Crystal, Space group, Method, Result
Sr₂Ni₂Sn₂N, C2/m, r²SCAN, ρλ product along the least favorable axis 50.4 ×10⁻¹⁶ Ω m²
NbCo₆Ga₅, Cmmm, r²SCAN, ρλ product along the least favorable axis 58.2 ×10⁻¹⁶ Ω m²
Zr₂CuGe₂, C2/m, r²SCAN, ρλ product along the least favorable axis 24.1 ×10⁻¹⁶ Ω m²
Sr₂Pt₄Ga₃Ge, P4̄m2, r²SCAN, ρλ product along the least favorable axis 37.7 ×10⁻¹⁶ Ω m²
LaRuGa₆, P4/mmm, r²SCAN, ρλ product along the least favorable axis 17.3 ×10⁻¹⁶ Ω m²
SrLa₃Ir, Imma, r²SCAN, ρλ product along the least favorable axis 36.4 ×10⁻¹⁶ Ω m²
InTa3S6, P63/mcm, r²SCAN, ρλ product along the least favorable axis 247 ×10⁻¹⁶ Ω m²
La₃Y₅S₈, R3̄m, r²SCAN, ρλ product along the least favorable axis 13.3 ×10⁻¹⁶ Ω m²
TiMn₂Rh₃, P4/mmm, r²SCAN, ρλ product along the least favorable axis 33.2 ×10⁻¹⁶ Ω m²
Sc₂Pd₃Cu₃, Pmmm, r²SCAN, ρλ product along the least favorable axis 23.0 ×10⁻¹⁶ Ω m²
CaCu5In2, Immm, r²SCAN, ρλ product along the least favorable axis 12.8 ×10⁻¹⁶ Ω m²
Co₂HfIn, P4/mmm, r²SCAN, ρλ product along the least favorable axis 59.4 ×10⁻¹⁶ Ω m²
LaMg₉Rh₃, C2/m, r²SCAN, ρλ product along the least favorable axis 24.7 ×10⁻¹⁶ Ω m²
Li₃CaCoN₃, R3̄, r²SCAN, ρλ product along the least favorable axis 210 ×10⁻¹⁶ Ω m²; charge-current spin polarization Pj 100 %
ScZn₂In, P4/mmm, r²SCAN, ρλ product along the least favorable axis 10.2 ×10⁻¹⁶ Ω m²
HfZn3, R-3m, r²SCAN, ρλ product along the least favorable axis 18.6 ×10⁻¹⁶ Ω m²
Sr2Pd4Sn3Bi, P-4m2, r²SCAN, ρλ product along the least favorable axis 45.6 ×10⁻¹⁶ Ω m²
ScPd₈In₂, C2/m, r²SCAN, ρλ product along the least favorable axis 18.7 ×10⁻¹⁶ Ω m²
Mg₆Ga₅Al, Immm, r²SCAN, ρλ product along the least favorable axis 11.0 ×10⁻¹⁶ Ω m²
NdRhSi₂, Cmcm, r²SCAN, ρλ product along the least favorable axis 32.9 ×10⁻¹⁶ Ω m²
La₂Pt₂Cu, C2/m, r²SCAN, ρλ product along the least favorable axis 30.6 ×10⁻¹⁶ Ω m²
LaY₂Au₂Zn₂Si₄, Immm, r²SCAN, ρλ product along the least favorable axis 23.5 ×10⁻¹⁶ Ω m²
LaZrRh₂, P4/mmm, r²SCAN, ρλ product along the least favorable axis 12.7 ×10⁻¹⁶ Ω m²
ScPd₈Sn₂, Immm, r²SCAN, ρλ product along the least favorable axis 22.4 ×10⁻¹⁶ Ω m²